DFT results

Task: estimate the GGA-PBEsol result for tetragonal PdPtNb2 (No. 139).
Answer: bulk modulus B 235 GPa

Task: estimate the r²SCAN+SOC result for SrScIn (P4/nmm).
Answer: V/N 32.3 Å³/atom